* SiH2Cl2/NbSi2(10-12) (Si termination, N(CH3)2 precoverage 3.9 nm⁻²), slab cell with a surface area of 1.53 nm²: r2SCAN+rVV10//rev-vdW-DF2 (remark: a rough estimate, and no saddle; the path's top lies elsewhere) adlayer penetration energy, referenced to the gas-phase molecule 0.21 eV